DFT results

low-density non-crystalline InGaZnO₄ (mass density 5.53 g/cm³), O atom (neighbours Ga at 1.85 Å (which has 4 O), Zn at 1.92 Å (4 O), In at 2.14 Å (5 O), Zn at 2.42 Å (3 O); 2.54 Å from the defect) at an O vacancy (charge 0; the missing O was bonded to 1 Ga and 2 Zn; nearest metals Zn at 1.7 Å, Ga at 1.9 Å, Zn at 2.5 Å, Zn at 3.3 Å and Ga at 3.8 Å); r2SCAN (remark: not checked against measurements; a learned potential made the glass; it may ionize in a larger cell; with the core hole its sign may differ); O 1s BE shift (initial state only) vs. mean O BE of the defect-free film: 0.41 eV; initial-state O 1s core-level binding energy shift relative to the same atom in the defect-free structure: 0.53 eV